DFT results

With HSE06, we obtain for a near-interface As vacancy at Al2O3 on As-terminated GaAs(001) (0.7 Å into the GaAs from interface 1, the upper As-terminated (001) face of GaAs against Al2O3, site bonded to 2 Al + 2 Ga) (remark: one site in one model; one charge is only metastable; includes a wider rearrangement of the stack; the defect moves or rebonds away from this site; the carrier is trapped on other atoms nearby; this method missed its lab check; includes rebonding) a defect level above the GaAs VBM for a change of charge from -2 to -1 with atoms frozen in the initial-state geometry of 0.30 eV, a Franck-Condon relaxation energy in charge state -1 after the vertical transition from -2 of 1.27 eV and a mass-weighted displacement ΔQ between charge states -1 and -2 of 34.3 amu^½ Å.
Calculations on a near-interface arsenic vacancy in the HfO2/Ga-terminated GaAs(001) stack (distance into GaAs from interface 1 of 1.8 Å, interface 1 being the upper (001) face of GaAs with cation termination, against HfO2, neighbours 4 Ga) with HSE06 (remark: one site in one model; one charge is only metastable; includes a wider rearrangement of the stack; not converged with the cell's size; this method missed its lab check; includes rebonding) yield a defect level above the GaAs VBM for a change of charge from -1 to -2 with atoms frozen in the initial-state geometry of 1.92 eV, a Franck-Condon relaxation energy in charge state -2 after the vertical transition from -1 of 0.22 eV, a defect level above the GaAs VBM for a change of charge from -2 to -1 with atoms frozen in the initial-state geometry of 1.17 eV, a Franck-Condon relaxation energy in charge state -1 after the vertical transition from -2 of 0.53 eV and a mass-weighted displacement ΔQ between charge states -1 and -2 of 19.0 amu^½ Å.